Q: What does DFT-HSE06 give for Fe2Rh3Ir5 [C2/m, No. 12]?
A: The calculated VBM–CBM gap is 0.0 eV.

Q: What does r2SCAN+rVV10 give for CsDyS2 [P63/mmc, No. 194] (remark: 4f levels left out)?
A: The calculated VBM–CBM gap is 2.5 eV.

Task: estimate the DFT-HSE06 result for Rh2IrIn3 [Cmmm, No. 65].
Answer: calculated VBM–CBM gap 0.0 eV

Q: What does DFT-HSE06 give for SnTeS4 [C2/m, No. 12]?
A: The calculated VBM–CBM gap is 1.1 eV.

Task: estimate the DFT-HSE06 result for K2AgGeBr5 [Cmc21, No. 36].
Answer: calculated VBM–CBM gap 3.0 eV

Task: estimate the DFT-r2SCAN result for CsK2CoO2 [I4/mmm, No. 139].
Answer: calculated VBM–CBM gap 1.3 eV

Q: What does r2SCAN+rVV10 give for K4YNp3Se8 [R-3m, No. 166]?
A: The calculated VBM–CBM gap is 0.9 eV.

Task: estimate the r2SCAN+rVV10 result for CsLiGa2I8 [R-3, No. 148].
Answer: calculated VBM–CBM gap 3.0 eV

Task: estimate the DFT-HSE06 result for Fe2CrSe4 [Cm].
Answer: calculated VBM–CBM gap 0.8 eV

Q: What does GW (G0W0@r2SCAN) give for weberite Pb2Sb2O7 [Ima2, No. 46]?
A: The calculated VBM–CBM gap is 3.7 eV.

Q: What does DFT-HSE06 give for paramontroseite VO2?
A: The calculated VBM–CBM gap is 2.4 eV.
Experiment gives VO2 (monoclinic) a band gap of 0.7 eV (semiconducting phase below 68 C).

Q: What does DFT-HSE06 give for Na2HfTeO6 [R-3, No. 148]?
A: The calculated VBM–CBM gap is 4.9 eV.

Task: estimate the DFT-HSE06 result for KCaCuCl4 [P21/m, No. 11].
Answer: calculated VBM–CBM gap 4.5 eV

Q: What does DFT-HSE06 give for NiPd6Pt2 [C2/m, No. 12]?
A: The calculated VBM–CBM gap is 0.0 eV.

Q: What does DFT-HSE06 give for UBr2F2 [C2/m, No. 12]?
A: The calculated VBM–CBM gap is 3.1 eV.

Task: estimate the DFT-HSE06 result for Fr2NaFeF6 [Fm-3m, No. 225].
Answer: calculated VBM–CBM gap 5.3 eV

Q: What does DFT-r2SCAN give for Mg6AgAu5 [Cmmm, No. 65]?
A: The calculated VBM–CBM gap is 0.0 eV.

Task: estimate the DFT-r2SCAN result for Ca3Ga2Ge2 [Immm, No. 71].
Answer: calculated VBM–CBM gap 0.0 eV

Q: What does DFT-HSE06 give for Li5ReO5 [C2/m]?
A: The calculated VBM–CBM gap is 1.4 eV.

Q: What does DFT-HSE06 give for Na2TlSn2Cl7 [Imm2, No. 44]?
A: The calculated VBM–CBM gap is 2.5 eV.

Q: What does DFT-HSE06 give for RbNaMnS3 [P-1, No. 2]?
A: The calculated VBM–CBM gap is 0.0 eV.

Task: estimate the DFT-r2SCAN result for CaLaCo4Si2 [P-6m2, No. 187].
Answer: calculated VBM–CBM gap 0.0 eV

Task: estimate the DFT-r2SCAN result for SrYIO6 [P-31c, No. 163].
Answer: calculated VBM–CBM gap 3.4 eV

Task: estimate the DFT-r2SCAN result for Sc4Ga2O [P21/m].
Answer: calculated VBM–CBM gap 0.0 eV

Q: What does r2SCAN+rVV10 give for V4SbTe8 [F-43m]?
A: The calculated VBM–CBM gap is 0.0 eV.

Task: estimate the DFT-HSE06 result for Cd(BF4)2 [C2/c, No. 15].
Answer: calculated VBM–CBM gap 8.2 eV

Q: What does DFT-HSE06 give for NaTlTiCl6 [P312, No. 149]?
A: The calculated VBM–CBM gap is 2.5 eV.

Q: What does DFT-r2SCAN give for CaSi(BO3)2 [R-3, No. 148]?
A: The calculated VBM–CBM gap is 6.7 eV.

Q: What does r2SCAN+rVV10 give for C8N4S3 [P21/c, No. 14]?
A: The calculated VBM–CBM gap is 1.6 eV.

Q: What does DFT-HSE06 give for BaEu2I6 [P-31m, No. 162]?
A: The calculated VBM–CBM gap is 3.4 eV.

Q: What does DFT-HSE06 give for Cs2LiPS4 [Fddd, No. 70]?
A: The calculated VBM–CBM gap is 3.9 eV.

Task: estimate the DFT-HSE06 result for BaCaAlF7 [P2/c].
Answer: calculated VBM–CBM gap 9.5 eV